Simulation summary

- Sr5Ga2 (C2/c): DFT-PBEsol bulk modulus B 19 GPa